gallium mononitride, vacancy–In complex (VN–InGa), charge +2, spin 1/2, about Cs symmetry, nucleus: Ga with 3 N at 1.88 to 1.89 Å, 3.32 Å from the atom with the most spin, mean of 2 alike | r2SCAN on HSE06 geometries (remark: rough, as it's sensitive to the k-mesh; the isotropic part lacks core polarization; in a test radical the isotropic part was over 25% off the all-electron value) | isotropic hf interaction constant a of ⁶⁹Ga -12.4 MHz | Ga-69 dipolar hyperfine constant A$_{dip}$ (A∥ = A$_{iso}$ + 2A_dip) 19.8 MHz